Simulation summary

| Compound | Symmetry | System | Functional | Remark | Result |
|---|---|---|---|---|---|
| Mg-In-Sn compound Mg3In2Sn3 | Immm | - | WC | - | density of states within about 0.2 eV of the Fermi level 0.410 states/eV per atom |
| copper tin sulfide (Cu2SnS3) | Immm | - | TASK | - | density of states within about 0.2 eV of the Fermi level 0.507 states/eV per atom |
| tantalum sulfide (TaS2) | Fmm2 | - | r2SCAN+D3(BJ) | - | density of states within about 0.2 eV of the Fermi level 0.748 states/eV per atom; mean Fermi velocity 2.693 10⁵ m/s |
| Ta-Cr compound Ta7Cr | I4/mmm | - | hybrid DFT (HSE06) | - | density of states within about 0.2 eV of the Fermi level 1.012 states/eV per atom |
| tungsten boride (W2B) | I4/mcm | [001] axis strained by -2.25%, remaining dimensions unchanged | MS-PBEl | - | density of states within about 0.2 eV of the Fermi level 0.571 states/eV per atom |
| Ti-Ta-Fe compound TiTa4Fe5 | P4/mmm | +2.4% (001) biaxial strain | DFT (PBEsol) | doubtful | density of states within about 0.2 eV of the Fermi level 0.791 states/eV per atom; spin polarisation near the Fermi level 69.68 %; energy relative to the unstrained cell 15.89 meV/atom |
| Nb | - | -1.6% (110) biaxial strain | AM05 | - | density of states within about 0.2 eV of the Fermi level 1.550 states/eV per atom; mean Fermi velocity 5.472 10⁵ m/s |
| Ag-Ga compound Ag4Ga3 | I4mm | - | DFT (r2SCAN) | doubtful | density of states within about 0.2 eV of the Fermi level 0.368 states/eV per atom |
| Ti2ZnN | Cmcm | - | DFT (r2SCAN) | - | density of states within about 0.2 eV of the Fermi level 0.521 states/eV per atom |
| tantalum germanide (TaGe) | F-43m | - | revTPSS | - | density of states within about 0.2 eV of the Fermi level 0.794 states/eV per atom; mean Fermi velocity 3.957 10⁵ m/s |
| Fe9Ge | C2/m | spins ferromagnetic | BEEF-vdW | - | density of states within about 0.2 eV of the Fermi level 0.769 states/eV per atom; spin polarisation near the Fermi level -10.40 %; largest spin moment on one atom 2.389 μB |
| Sr-Ni-Au-Al compound Sr2NiAuAl4 | Amm2 | -3% (001) biaxial strain | DFT (r2SCAN) | - | density of states within about 0.2 eV of the Fermi level 0.448 states/eV per atom; mean in-plane stress, positive in tension -5.029 GPa |
| hafnium nitride (HfN) | P-62m | +3% biaxial strain in (0001), no Poisson relaxation | DFT-LDA | - | density of states within about 0.2 eV of the Fermi level 0.663 states/eV per atom |
| NiAs-type IrSn | - | - | optB88-vdW | - | density of states within about 0.2 eV of the Fermi level 0.381 states/eV per atom; mean Fermi velocity 7.916 10⁵ m/s; shear modulus (Hill average) 48.49 GPa; Young's modulus (Hill average) 132.0 GPa; elastic constant C11 187.6 GPa; elastic constant C12 143.6 GPa |
| Mg-Pt-Cd compound Mg3Pt2Cd2 | R-3m | constrained to the Mg3Pt2In2 lattice | DFT-LDA | - | density of states within about 0.2 eV of the Fermi level 0.364 states/eV per atom |
| Co-Ag-Cu-Al compound CoAgCuAl | Pmmm | - | SCAN | doubtful: a missing or small moment may come from starting with too little spin, or none | density of states within about 0.2 eV of the Fermi level 0.529 states/eV per atom; mean Fermi velocity 3.184 10⁵ m/s |
| barium calcium tantalum oxide (Ba2CaTaO6) | C2/m | - | MS1 | - | density of states within about 0.2 eV of the Fermi level 0.936 states/eV per atom |
| yttrium chromium boride (Y2Cr2B3) | C2/m | constrained to the Y2Cr2C3 lattice | hybrid DFT (HSE06) | - | density of states within about 0.2 eV of the Fermi level 0.527 states/eV per atom |
| LiScTiCoCu2Al3 | Pm | - | DFT (PBEsol) | - | density of states within about 0.2 eV of the Fermi level 0.663 states/eV per atom; shear modulus (Hill average) 51.77 GPa; Young's modulus (Hill average) 133.4 GPa; Poisson's ratio (Hill average) 0.289; longitudinal speed of sound in a polycrystal 6.062 km/s; transverse speed of sound in a polycrystal 3.305 km/s |
| HgAsP | I212121 | - | hybrid DFT (HSE06) | - | density of states within about 0.2 eV of the Fermi level 0.051 states/eV per atom |
| Cu-Ni-Sn compound Cu2NiSn | P4/mmm | - | hybrid DFT (HSE06) | - | density of states within about 0.2 eV of the Fermi level 0.294 states/eV per atom; mean Fermi velocity 10.14 10⁵ m/s |
| In3Al2N2As3 | R3m | - | TASK | - | density of states within about 0.2 eV of the Fermi level 0.061 states/eV per atom |
| V-Mo-Ni compound V2MoNi | P4/mmm | under 1.5 GPa pressure | hybrid DFT (HSE06) | - | density of states within about 0.2 eV of the Fermi level 0.911 states/eV per atom |
| tungsten niobium sulfide (WNbS4) | P-6m2 | - | DFT-LDA | - | density of states within about 0.2 eV of the Fermi level 0.449 states/eV per atom |